Simulation summary

According to DFT (r2SCAN), CoNi5Si3 (I-4m2) (on the lattice of CoPt5Si3) has an average DOS within approximately ±0.2 eV of the Fermi level of 0.557 states/eV per atom, a modulus of rigidity (Hill average) of 37.81 GPa, a VRH Young's modulus of 94.51 GPa, a C11 of 121.2 GPa, a C12 of 31.08 GPa and a C13 of 38.22 GPa.

At the DFT-PBEsol level, NiAuAgSb (P3m1) shows an average volume per atom of 17.5 Å^3/atom.

At the DFT (LDA) level, In3NiAl3Ge2 (P-62m) (remark: doubtful: it includes the strain energy of another functional's geometry) shows a formation energy of -0.07 eV per atom.

As measured, Ti3C2Si (P63/mmc) at ambient pressure has a band gap of 0 eV (a metal, no gap). At the DFT (LDA) level, α-Ti3C2Si (under 6 GPa pressure) shows a calculated VBM–CBM gap of 0.00 eV.